formula & symmetry & theory & calculated VBM–CBM gap [eV] \\
\hline
AuSbS2 & P3_121 & HSE06 & 0.69 \\
SiAs2Se4 & Pccm & rev-vdW-DF2 & 0.00 \\
hexagonal YGaO3 & P6_3cm & HSE06 & 4.74 \\
POF3 (phosphoryl trifluoride) & P-3m1 & HSE06 & 8.04 \\
NaBa2InTe3 & R3m & HSE06 & 1.86 \\
BaLaAlTiO6 & F-43m & HSE06 & 4.52 \\
TiVC2 & Pmmn & PBEsol & 0.00 \\
Fe2OF3 & Amm2 & r²SCAN+U & 0.81 \\